Computed values

the first activated complex in the rupture of the Si-O bond of the SiO$_{2}$ model cluster Si(OSiH$_{3}$)F$_{2}$-OSiH$_{3}$ by the F⁻ anion in aqueous medium (6 further explicit waters, etchant at 1 mol/L, associative path; at this point: Si-F forms) was studied in ωB97M-V/SMD//B3LYP-D4, where its Si-O Wiberg bond order (bond to the leaving group) equals 0.75, its intrinsic atomic orbital charge on the central Si equals 2.03 e, its intrinsic atomic orbital charge on the leaving O equals -1.01 e and its Si-F Wiberg bond order (forming bond) equals 0.15. Within ωB97M-V/SMD//B3LYP-D4, the first transition state in the aqueous cleavage of the Si-O bond of Si(NH2)2(OH)-OSiH3 (a cluster model of silicon oxynitride) by H3PO4 with H3O⁺ (3 further explicit waters, etchant at 1 mol/L, its parts already together, associative path; at this point: Si-O forms and H transfer) is found to have a Si-O Wiberg bond order (bond to the leaving group) of 0.77, an intrinsic atomic orbital charge on the central Si of 1.89 e, an intrinsic atomic orbital charge on the leaving O of -1.00 e and a Si-O Wiberg bond order (forming bond) of 0.05. Within ωB97M-V/SMD//B3LYP-D4, the second transition state in the aqueous cleavage of the Si-O bond of Si(CH2CH2CF3)(OH)2-OSiH3 (a cluster model of a low-k film or a silane's monolayer) by HF (3 further explicit waters, etchant at 1 mol/L, associative path; at this point: H transfer) is found to have a Si-O Wiberg bond order (bond to the leaving group) of 0.41, an intrinsic atomic orbital charge on the central Si of 1.83 e and an intrinsic atomic orbital charge on the leaving O of -0.92 e. the third transition state in the aqueous cleavage of the Si-O bond of Si(OH)2F-OSi(OH)3 (a cluster model of SiO2) by HF (6 further explicit waters, etchant at 1 mol/L, associative path; at this point: Si-O breaks) was studied in ωB97M-V/SMD//B3LYP-D4, where its Si-O Wiberg bond order (bond to the leaving group) equals 0.23, its intrinsic atomic orbital charge on the central Si equals 2.01 e and its intrinsic atomic orbital charge on the leaving O equals -0.88 e. Within ωB97M-V/SMD//B3LYP-D4, the third intermediate in the aqueous cleavage of the Si-O bond of Si(NH2)2(OH)-OSiH3 (a cluster model of silicon oxynitride) by H3PO4 with H3O⁺ (3 further explicit waters, etchant at 1 mol/L, its parts already together, associative path; at this point: adduct) is found to have a Si-O Wiberg bond order (bond to the leaving group) of 0.76, an intrinsic atomic orbital charge on the central Si of 1.87 e and an intrinsic atomic orbital charge on the leaving O of -1.00 e. the first transition state for Si–O bond cleavage in Si(OH)$_{2}$F-OSiH$_{3}$ (SiO$_{2}$ cluster model) by HF in water (4 further explicit waters, etchant at 1 mol/L, associative path; at this point: Si-F forms) was studied in ωB97M-V/SMD//B3LYP-D4, where its Si-O Wiberg bond order (bond to the leaving group) equals 0.72, its intrinsic atomic orbital charge on the central Si equals 1.97 e, its intrinsic atomic orbital charge on the leaving O equals -1.02 e and its Si-F Wiberg bond order (forming bond) equals 0.18. the second transition state in the aqueous cleavage of the Si-O bond of Si(OSiH3)(OH)F-OSiH3 (a cluster model of SiO2) by HF with H3PO4 (3 further explicit waters, etchant at 1 mol/L, its parts already together, associative path; at this point: H transfer) was studied in ωB97M-V/SMD//B3LYP-D4, where its Si-O Wiberg bond order (bond to the leaving group) equals 0.46, its intrinsic atomic orbital charge on the central Si equals 1.97 e and its intrinsic atomic orbital charge on the leaving O equals -0.90 e. Within ωB97M-V/SMD//B3LYP-D4, transition state 3 in the aqueous-phase Si–O scission of the SiO$_{2}$ model cluster Si(OH)$_{2}$F-OSiH$_{3}$ by H$_{3}$PO$_{4}$ (2 further explicit waters, etchant at 1 mol/L, associative path; at this point: Si-O breaks) is found to have a Si-O Wiberg bond order (bond to the leaving group) of 0.26, an intrinsic atomic orbital charge on the central Si of 1.96 e and an intrinsic atomic orbital charge on the leaving O of -0.86 e. the second transition state in the aqueous cleavage of the Si-O bond of SiH3-OH by OH⁻ (3 further explicit waters, etchant at 1 mol/L, associative path; at this point: Si-O breaks) was studied in ωB97M-V/SMD//B3LYP-D4, where its Si-O Wiberg bond order (bond to the leaving group) equals 0.10, its intrinsic atomic orbital charge on the central Si equals 1.02 e and its intrinsic atomic orbital charge on the leaving O equals -0.95 e. the Si(OH)$_{2}$F-OSiH$_{3}$ cluster model of SiO$_{2}$ at the first transition state of silicon–oxygen bond scission by HF$_{2}$⁻ in water (1 further explicit water, etchant at 1 mol/L, associative path; at this point: Si-F forms) was studied in ωB97M-V/SMD//B3LYP-D4, where its Si-O Wiberg bond order (bond to the leaving group) equals 0.70, its intrinsic atomic orbital charge on the central Si equals 1.96 e, its intrinsic atomic orbital charge on the leaving O equals -1.02 e and its Si-F Wiberg bond order (forming bond) equals 0.21. the intermediate in the aqueous cleavage of the Si-O bond of Si(NH2)3-OSiH3 (a cluster model of silicon oxynitride) by OH⁻ with N(CH3)4⁺ (3 further explicit waters, etchant at 1 mol/L, its parts already together, associative path; at this point: adduct) was studied in ωB97M-V/SMD//B3LYP-D4, where its Si-O Wiberg bond order (bond to the leaving group) equals 0.50, its intrinsic atomic orbital charge on the central Si equals 1.73 e and its intrinsic atomic orbital charge on the leaving O equals -1.04 e.